First-principles data

According to PET-OMat-S (machine-learned potential), ordered In₀.₇₅Ga₀.₂₅P in P-43m, No. 215 has a mixing enthalpy with respect to F-43m GaP and F-43m InP of 14.27 meV per atom.